- YSeF [P6_3mc, #186]: SCAN+rVV10 calculated band gap Eg 2.8 eV
- CaBe2As2 [P-3m1, #164]: PBEsol calculated band gap Eg 0.6 eV
- Mg2CrSO8 [Amm2, #38]: AM05 volume 12 Å³ per atom
- Cs2PbClBr5 [I4mm, #107]: PET-OMAD-S+D3(BJ) (machine-learned potential) bulk elastic modulus 17 GPa
- SrRhAs [P6_3/mmc, #194]: r²SCAN volume 23 Å³ per atom
- Ru2AuAl3 [P4/mmm, #123]: HSE06 near-Fermi-level density of states (DOS, window half-width ≈ 0.2 eV) 0.171 states/eV per atom
- Pb2SnSSe2 [P-3m1, #164], (10-10)-plane biaxial strain: +2%, cell clamped out of plane: r²SCAN minimum optical phonon frequency ω_min at the Γ point (imaginary modes negative) -57.77 cm-1
- ZnIn2TiO6 [R3, #146], -4.5% strain along [0001], no Poisson relaxation: HSE06 calculated minimum vertical band gap 4.324 eV
- RbIn2TlSe4 [P-6m2, #187]: PET-MAD-S 1.6 (machine-learned potential) Voigt–Reuss–Hill shear modulus 20.81 GPa, E_VRH 53.48 GPa, C11 70.02 GPa, C12 31.94 GPa, C13 24.29 GPa, C33 71.69 GPa
- CaMgPH [P4/nmm, #129]: LDA+SOC volume 16 Å³ per atom
- BaLuTe2 [P4/mmm, #123]: r²SCAN resistivity–mean free path product in the basal plane 21.19 10⁻¹⁶ Ω m², ρλ figure of merit for c-axis transport 22.81 10⁻¹⁶ Ω m²
- Hf2OS [P6_3/mmc, #194]: HSE06 calculated band gap Eg 0.0 eV
- ordered Cd0.75Mg0.25Se0.25Te0.75 [R3m, #160]: r²SCAN heat of formation -0.7 eV per atom
- ZnO [F-43m]: PBEsol highest zone-center phonon frequency of the computed cell 537.6 cm-1
- RbZnP [P6_3/mmc, #194]: PET-OMat-S (machine-learned potential) C44 12.57 GPa, ν (Hill average) 0.232, longitudinal acoustic velocity (polycrystalline average) 4.165 km s⁻¹, vt (polycrystal) 2.459 km s⁻¹, Debye temperature ΘD from the average sound velocity 270.4 K
- Re3Si4 [I4/mmm]: HSE06 minimum optical phonon frequency ω_min at the Γ point (imaginary modes negative) 60.23 cm-1
- KClF6 [R-3, #148], under uniaxial strain of +1.5% in the [11-20] direction: HSE06 calculated band gap Eg 4.4 eV
- Bi6WO12 [R-3, #148]: LDA (remark: doubtful: it includes the strain energy of another functional's geometry) heat of formation -1.8 eV per atom
- Bi2Ga2AlSb5 [R3m]: HSE06 heat of formation 0.0 eV per atom
- SrCuBr4 [I4/mcm, #140]: LDA total magnetic moment per atom 0.0 μB/atom
- Sc3MgGa2 [P4/mmm, #123], with the lattice vectors of Sc3ZnGa2: PBEsol minimum optical phonon frequency ω_min at the Γ point (imaginary modes negative) 116.5 cm-1
- cubic ZnO2, -4.5% isotropic strain within the (001) plane: r²SCAN D_calc 5.855 g/cm^3, avg. NN distance rNN 1.651 Å, distance from zinc to the closest atom in its first coordination shell 2.009 Å, longest Zn bond length in the first coordination shell 2.170 Å, strain along the (001) plane normal 4.703 % [experiment: unstrained ZnO2 (Pa-3): density = 5.5 g/cm³ (298 K)]
- ScAlTe3 [P2_1/m, #11]: HSE06 calculated band gap Eg 1.7 eV
- ordered ZnS0.25Se0.75 [P-43m, #215], under 4 GPa pressure: HSE06 calculated band gap Eg 2.8 eV